Simulation summary

LDA gives the (110) SnFe3 surface in Fm-3m (8.4 Å film) a workfunction of 4.6 eV. PBE+D3(BJ) gives Ge replacing Al (Ge_Al) in a sheet of AlPN2 (12.5% Ge) (remark: doubtful) a workfunction of 4.4 eV. PW91 gives the (11-20) WP surface in P-6m2 (4.8 Å film) a workfunction of 4.5 eV. PBE predicts that the (100) Pt2GeSi surface in Pmn2_1 (5.5 Å film) has a workfunction of 4.7 eV. PBEsol predicts that a (100)-oriented film of AuRbS (about 10 Å thick, with In for the outermost Au) has a workfunction of 4.5 eV. r2SCAN gives the (110) LaMg3 surface in Fm-3m (10.5 Å film) a workfunction of 3.6 eV. r2SCAN gives a neutral Sb vacancy (next to 6 Te) in a sheet of Sb2SeTe2 (35-atom cell) (remark: doubtful) a workfunction of 5.6 eV. PBE predicts that the (100) ε-InAu3 surface (9.4 Å film) has a workfunction of 4.9 eV.